Q: What does r2SCAN meta-GGA give for orthorhombic CrN2W (Pmm2) ((001) plane strained biaxially by +1.6%)?
A: The longest distance from W to its first shell of neighbours is 2.162 Å and the strain normal to the (001) plane is -0.950 %.